3C-GaP, Cd–N complex (CdGa–NP), -1 charge state, C_3v configuration by r2SCAN -> mean N–Ga distance over 3 neighbors of the defect N atom in a 64-site cell with one k-point 1.994 angstrom, total spin moment m<sub>spin</sub> 0 μ_B
single vanadium atom on the (111) face of silver by RPBE (remark: the same calculation in r2SCAN+rVV10 missed its lab check on metal adatoms) -> ΔE<sub>ads</sub> from the free atom (negative = exothermic) -1.901 eV